crystal, symmetry, method, result
orthorhombic Sr3Mg4Pd4, "Immm, No. 71", r2SCAN, shortest Mg–Pd distance 2.77 Å; shortest Sr–Pd distance 3.16 Å
orthorhombic Mn2BrCl4, "Fdd2, No. 43", r2SCAN+U+rVV10, ρ × λ (worst axis) 469 ×10⁻¹⁶ Ω m²